compound, symmetry, theory, result
wurtzite ZnTe, P63mc, DD-RSH-CAM with spin-orbit coupling, calculated excess of the least direct gap over the band gap by DD-RSH-CAM 0.00 eV
Na5BiO5, C2/m, DD-r2SCANH with spin-orbit coupling, excess of the least direct gap over the band gap by DD-r2SCANH 0.19 eV